Computed values

a free-standing (101) film of 5 cation layers cut from tetragonal (P42/nmc) ZrO2, indexed on a 3.6 × 3.6 × 5.2 Å cell, at +3% biaxial strain, bare by r2SCAN+rVV10 (remark: not checked against measurements; it may have no barrier to the lower form; only metastable) -> energy relative to the most stable structure found for this film 5 meV per cation